Crystal	Symmetry	System	Method	Result
ScMoGa2	Pmm2	+2% biaxial strain in the (001) plane	DFT (PBE)	electronic density of states near the Fermi level (within about 0.2 eV) 0.722 states/eV per atom; ⟨vF⟩ 3.034 10⁵ m/s; energy relative to the unstrained structure 7.965 meV/atom; average in-plane stress (σxx + σyy)/2 (tensile > 0) 3.781 GPa
barium zirconium niobium oxide (Ba2ZrNbO6)	P4/mmm	-	DFT (LDA)	electronic density of states near the Fermi level (within about 0.2 eV) 0.227 states/eV per atom
zirconium nitride (ZrN)	P6_3/mmc	strained +2.25% in shear between [11-20] and [0001]	DFT (PBE)	electronic density of states near the Fermi level (within about 0.2 eV) 0.274 states/eV per atom; energy relative to the unstrained structure 2.083 meV/atom; shear component of the stress tensor 2.469 GPa
ruthenium nickel germanide (RuNiGe2)	Pmc2_1	+1.2% equibiaxial strain in (001)	DFT (PBEsol)	electronic density of states near the Fermi level (within about 0.2 eV) 0.288 states/eV per atom; energy relative to the unstrained structure 2.972 meV/atom; average in-plane stress (σxx + σyy)/2 (tensile > 0) 3.052 GPa